Computed values

Crystal, Theory, Nearest S neighbor distance in the transition-state geometry of the most favorable hop [angstrom], "Adatom height at the transition state of the easiest hop, relative to the clean surface's outermost atom [angstrom]", "q_Bader(TS), lowest-barrier hop [e]", "Adatom local spin magnetic moment, magnitude, by Hirshfeld analysis at the saddle of the minimum-barrier hop [μ_B]"
single F adatom on monolayer WS2, r2SCAN+rVV10, 2.53, 1.85, -0.54, 0.35